Calculated properties

an O vacancy near the interface of amorphous Al2O3 on amorphous InGaZn4O7, 1.4 Å into the amorphous InGaZn4O7 from interface 2, at a site bonded to 2 In + 2 Zn; TASK (remark: one site in one model; a metastable level in HSE06; the glass itself may hold the carrier; not converged with the cell's size; a lower structure may be missing; the same calculation in HSE06 missed its lab check); trap energy ET − EV for the +2/+1 transition, with respect to the a-InGaZn4O7 valence band 1.59 eV
an O vacancy with added NH near the interface of amorphous HfO2 on amorphous InGaZn4O7, 0.2 Å into the amorphous HfO2 from interface 1; HISS (remark: one site in one model; the glass itself may hold the carrier; the passivant doesn't stay bonded at the defect; includes a wider rearrangement of the stack; the same calculation in HSE06 missed its lab check); trap energy ET − EV for the +3/0 transition, with respect to the a-InGaZn4O7 valence band 2.50 eV